Calculated properties

Formula	Case	Method	Remark	Isotropic hyperfine coupling constant of ¹⁷⁷Hf [MHz]	b(¹⁷⁷Hf) in A∥ = a + 2b [MHz]
baddeleyite-type HfO2	boron in an interstitial position, charge -2, spin 1/2, about C1 symmetry, nucleus: Hf with 7 O at 2.02 to 2.40 Å and 1 B at 2.66 Å, 2.66 Å from the atom with the most spin	DD-PBE0 on HSE06 geometries	hardly checked against measurements for such a metal; this charge is never the stable one; the orbital term is left out, and may be large; the isotropic part lacks core polarization	30.4	2.09